We ran DFT-r2SCAN on an arsenic dopant on an oxygen site (As_O) (site 1 of 2) in cadmium zinc oxide Cd5ZnO6 in C2/m (on 1 of 18 sublattice sites) and found that its lattice parameter along the a axis is 5.766 Å, its cell parameter along the b axis is 10.02 Å, its length of lattice vector c is 5.728 Å, its average distance from the dopant site to its 6 nearest neighbors is 2.540 Å and its ΔV_atom/V_atom is 4.614 %.
We ran DFT-r2SCAN on a bismuth dopant on an antimony site (Bi_Sb) in strontium rhodium antimonide Sr2Rh5Sb4 in Fmmm (on 1 of 12 sublattice sites) and found that its lattice parameter along the a axis is 5.912 Å, its cell parameter along the b axis is 10.60 Å, its length of lattice vector c is 15.65 Å, its average distance from the dopant site to its 5 nearest neighbors is 2.721 Å and its ΔV_atom/V_atom is 0.743 %.
When a selenium dopant on a tellurium site (Se_Te) (next to 4 Ba and 2 Ca) in ordered Ba0.75Ca0.25Te in P2/c (6.25% Se substitution) is calculated with DFT-HSE06, the lattice parameter along the a axis is 8.412 Å, the cell parameter along the b axis is 9.721 Å, the length of lattice vector c is 8.406 Å, the average distance from the dopant site to its 6 nearest neighbors is 3.333 Å and the ΔV_atom/V_atom is -0.999 %.
We ran DFT-r2SCAN on the magnesium rhodium tin germanide Mg2Rh4SnGe in P4/mmm and found that its lattice parameter along the a axis is 4.338 Å and its length of lattice vector c is 6.246 Å.